Calculated properties

[rev-vdW-DF2//r2SCAN+rVV10] tricarbonyl(1,3-cyclohexadiene)ruthenium adsorbed on Si(100)-(2×1), with one H on each dimer atom, molecularly adsorbed at 0.85 per nm² (remark: not checked against measurements): E_slab+ads − E_slab − E_ads,free = -0.46 eV
[r2SCAN+rVV10] AlMe3 adsorbed on Ge(100)-(2×1), with one OH and one H on each dimer, and every OH on the same side of the row, molecularly adsorbed at 0.78 per nm² (remark: not checked against measurements; counts from the monomer, though the vapour can be largely dimers; at best metastable, as a reacted form is lower in r2SCAN+rVV10): E_slab+ads − E_slab − E_ads,free = -1.53 eV
[vdW-DF2] Ru(EtCp)2 adsorbed on Ru(0001), with a quarter layer of O in hcp hollows (2×2), molecularly adsorbed at 0.99 per nm² (remark: not checked against measurements): E_slab+ads − E_slab − E_ads,free = -0.95 eV
[r2SCAN+rVV10] AlCl3/β-Si3N4(10-10) with 4.5 NH2 and 4.5 NH per nm², molecularly adsorbed at 0.76 per nm² (remark: not checked against measurements; counts from the monomer, though the vapour can be largely dimers): E_slab+ads − E_slab − E_ads,free = -2.69 eV
[ωB97M-V//r2SCAN+rVV10] amorphous HfO2 bearing 6.7 OH per nm², with adsorbed MoOCl4, molecularly adsorbed at 0.84 per nm² (remark: not checked against measurements; one small patch, and a learned potential made the glass; at best metastable, as a reacted form is lower in r2SCAN+rVV10; a bond of the surface opens): E_slab+ads − E_slab − E_ads,free = -2.20 eV
[vdW-DF2] MeCHO adsorbed on TiN(111), with a full layer of NH in the places of the next N, molecularly adsorbed at 1.08 per nm² (remark: not checked against measurements; an idealized termination): E_slab+ads − E_slab − E_ads,free = -0.30 eV
[HSE06-D3//r2SCAN+rVV10] HfCl4 precursor or reactant on a fluorinated α-Al2O3(0001) surface with 15.3 bridging fluorine atoms per nm², molecularly adsorbed at 0.73 per nm² (remark: not checked against measurements): E_slab+ads − E_slab − E_ads,free = -0.54 eV
[HSE06-D3//r2SCAN+rVV10] SiMe2(NMe2)2 adsorbed on bare α-quartz SiO2(0001), closed by siloxane bridges, molecularly adsorbed at 0.70 per nm² (remark: not checked against measurements): E_slab+ads − E_slab − E_ads,free = -0.59 eV
[RPA@PBEsol//r2SCAN+rVV10] SiH4 on clean AlN(10-10), molecularly adsorbed at 1.08 per nm² (remark: not checked against measurements; at best metastable, as a reacted form is lower in r2SCAN+rVV10): E_slab+ads − E_slab − E_ads,free = -0.39 eV
[vdW-DF2] O3/Cu(111), clean surface, molecularly adsorbed at 1.14 per nm² (remark: the same calculation in r2SCAN+rVV10 missed its lab check; at best metastable, as a reacted form is lower in r2SCAN+rVV10): E_slab+ads − E_slab − E_ads,free = -2.46 eV
[rev-vdW-DF2//r2SCAN+rVV10] InCl3 on hydroxylated monoclinic ZrO2(-111) with 4.5 bridging OH per nm², molecularly adsorbed at 0.75 per nm² (remark: not checked against measurements; counts from the monomer, though the vapour can be largely dimers; a bond of the surface opens): E_slab+ads − E_slab − E_ads,free = -2.59 eV
[r2SCAN+rVV10] NH3 on the (100)-(2×1) face of diamond with one H per dimer atom, molecularly adsorbed at 0.99 per nm² (remark: not checked against measurements): E_slab+ads − E_slab − E_ads,free = -0.14 eV
[ωB97M-V//r2SCAN+rVV10] HCl adsorbed on fluorinated bixbyite Y2O3(111), with 9.3 F per nm², coverage 0.52 per nm², intact (remark: not checked against measurements; one of several forms of this termination; at best metastable, as a reacted form is lower in r2SCAN+rVV10; a bond of the surface opens): E_slab+ads − E_slab − E_ads,free = -0.43 eV
[rev-vdW-DF2//r2SCAN+rVV10] SiMe4 adsorbed on amorphous InGaZnO4 with 6.9 OH per nm², molecularly adsorbed at 0.86 per nm² (remark: not checked against measurements; one small patch, and a learned potential made the glass; the surface is metastable, as it has a lower form): E_slab+ads − E_slab − E_ads,free = -0.50 eV
[rev-vdW-DF2] DMAC (AlMe2Cl) on bare Mo(110), molecularly adsorbed at 0.89 per nm² (remark: the same calculation in r2SCAN+rVV10 missed its lab check; counts from the monomer, though the vapour can be largely dimers; at best metastable, as a reacted form is lower in r2SCAN+rVV10): E_slab+ads − E_slab − E_ads,free = -2.02 eV
[r2SCAN+rVV10] H2 adsorbed on Si0.5Ge0.5(100)-(2×1), with one Cl on each dimer atom, coverage 0.82 per nm², intact (remark: not checked against measurements; one random arrangement of the alloy): E_slab+ads − E_slab − E_ads,free = -0.04 eV
[RPBE//rev-vdW-DF2] MoF5_ad on the Si termination of tetragonal MoSi2(112) already bearing F adatoms at an areal density of 9.7 nm⁻², 1.24 nm² surface supercell (remark: the same calculation in rev-vdW-DF2 missed its lab check on clean surfaces; the surface itself rearranges; the layer rearranges into a higher form than its reference, and a lower one may exist; an adsorbed state may be short-lived; it may split as it lands; may include a further rebuilding of the surface): chemisorption or physisorption energy (negative if bound) = 1.27 eV, change in adsorption energy relative to the clean surface (positive = weaker binding) = 3.00 eV
[r2SCAN+rVV10//rev-vdW-DF2] surface-bound CH3CH(CH3)NCH2 on silicon-terminated CoSi2(111) (remark: the same calculation in rev-vdW-DF2 missed its lab check): chemisorption or physisorption energy (negative if bound) = -1.78 eV, reaction energy to form it from the gases CH4, NH3 and H2 = 2.93 eV
[RPA+rSE@PBEsol//r2SCAN+rVV10] adsorbed HCl on hydroxylated anatase-TiO2(001), 4.7 terminal OH/nm², molecularly adsorbed at 0.78 per nm² (remark: not checked against measurements; the real surface's reconstruction is left out): E_slab+ads − E_slab − E_ads,free = -0.41 eV
[r2SCAN+rVV10//rev-vdW-DF2] CH3I adsorbed on Ni/Si-terminated NiSi(111) (remark: the same calculation in rev-vdW-DF2 missed its lab check): chemisorption or physisorption energy (negative if bound) = -0.70 eV, reaction energy to form it from the gases CH4, HI and H2 = 0.03 eV
[r2SCAN+rVV10//rev-vdW-DF2] CH3I on Si-terminated tetragonal WSi2(112) (remark: the same calculation in rev-vdW-DF2 missed its lab check): chemisorption or physisorption energy (negative if bound) = -0.60 eV, reaction energy to form it from the gases CH4, HI and H2 = 0.13 eV
[rev-vdW-DF2] N2O_ads on rhodium (111) (remark: this method missed its lab check): chemisorption or physisorption energy (negative if bound) = -0.60 eV, reaction energy to form it from the gases NH3, H2O and H2 = 3.79 eV
[RPBE-D3//r2SCAN+rVV10] AlMe3 adsorbed on a free monolayer of MoSe2, coverage 0.66 per nm², intact (remark: not checked against measurements; counts from the monomer, though the vapour can be largely dimers): E_slab+ads − E_slab − E_ads,free = -0.61 eV
[ωB97M-V//r2SCAN+rVV10] MoO2Cl2 adsorbed on fluorinated wurtzite ZnO(10-10), with 11.9 F per nm², coverage 0.75 per nm², intact (remark: not checked against measurements; partly dissociated, with a bond stretched by over 18%; the surface is metastable, as it has a lower form; at best metastable, as a reacted form is lower in r2SCAN+rVV10; a bond of the surface opens): E_slab+ads − E_slab − E_ads,free = -1.30 eV